Crystal & Space group & Theory & Mean atomic volume [Å³ per atom] \\
\hline
GaAl$_6$P$_6$Sb & R3m, #160 & DFT-PBEsol & 21.5 \\